Calculated properties

(112̄)-oriented ZnTiV₂O₈ surface in C2/m by r2SCAN -> γ_surf 0.54 J m⁻²
Ga₁₅TcON₁₅ in Cm by HSEsol -> theoretical bandgap energy 1.09 eV
Zr₂₅Te₄₈ in P3̄1m by r2SCAN -> modulus of rigidity 22 GPa, Young's modulus E 53 GPa
Lu₈Ge₃RuO₂₀ in P1 by HSE06 -> theoretical bandgap energy 2.81 eV
Pd₂Cu₁₀AuZn₃Sb₂ in I4/mmm by r2SCAN -> ρ 9.80 g cm⁻³, energy above the lowest-energy combination of other phases 58 meV per atom, energy of cohesion 3.44 eV per atom, density of states at the Fermi level 0.31 per eV per atom
Au₄Ga₂Ge₇ in Amm2 by r2SCAN -> magnetization M 0.00 μ_B/atom
Pt₃CuAg₂ in P3̄1m by r2SCAN -> ΔHf -0.09 eV per atom
Ta₄Si₅As₃ in P4mm by r2SCAN -> modulus of rigidity 116 GPa, Young's modulus E 285 GPa
BaHfN₂ in P4/nmm by r2SCAN -> cell volume per atom 17.9 A^3/atom
lanthanum yttriate in R3c by HSEsol -> magnetization M 0.00 μ_B/atom
GdB₂C₂ in P4/mbm by r2SCAN -> maximum local moment m_max 6.97 μ_B, Js 0.00 T, absolute value of the spin polarization at EF 0.00 %, magnetic energy difference ΔE = E_other − EFM (lowest-energy other order) -6 meV per magnetic atom
AgGaV₂O₇ in C2 by HSE06 -> theoretical Eg^dir 3.45 eV, ρ 4.67 g cm⁻³, energy above the lowest-energy combination of other phases 11 meV per atom
Lu6Pd16In7 in Fm-3m, (100) surface by r2SCAN -> γ_surf 1.35 J m⁻²
NaBa₃TaO₆ in R3̄c by r2SCAN+U ΔSCF, scaled to measurement -> estimated lowest 4f→5d absorption energy of Ce³⁺ 3.08 eV
ScSbSe₃ in Fdd2 by r2SCAN+rVV10 -> bulk modulus 28 GPa
K2SeS4 in P212121 by HSE06+D3 -> ΔHf -0.68 eV per atom